DFT results

crystal  method  remark  result
AgNbO3/Ba0.5Ca0.5SnO3 on Ba0.5Ca0.5SnO3(001)  a dielectric-dependent hybrid+SOC  this method failed a lab check: barrier for electrons  conduction band step from AgNbO3 to Ba0.5Ca0.5SnO3 0.535 eV
P63/mcm Zr5Ge3(10-10) on Fm-3m SrTe(100)  r²SCAN+rVV10  this method failed a lab check: work of separation  interface separation energy 1.33 J/m²
cubic HfN(100)/trigonal Te(10-10) interface  r²SCAN+rVV10  this method failed a lab check: work of separation  interface separation energy 1.88 J/m²
cubic LaAlO3(110)/SiO2(110) (I-42d) interface  r²SCAN+rVV10  -  shortest nearest-neighbor distance across the interface 1.63 Å
rutile IrO2(110)/defect chalcopyrite ZnIn2Te4(100) interface  r²SCAN+rVV10  this method failed a lab check: work of separation  interface separation energy 1.38 J/m²
crystalline Ir3Tc on amorphous Al2O3 with 2 O/nm² between them  r²SCAN with HSE06 band edges  a learned potential made the glass; doubtful  p-type Schottky barrier height 3.287 eV
SiGe(001)/ScRu interface  r²SCAN with HSE06 band edges  this method failed its lab check  n-type Schottky barrier height 0.56 eV; p-type Schottky barrier height 0.48 eV
β-Ga2O3(010)/BeCo interface  r²SCAN with HSE06 band edges  this method failed its lab check  n-type Schottky barrier height 0.00 eV; p-type Schottky barrier height 4.19 eV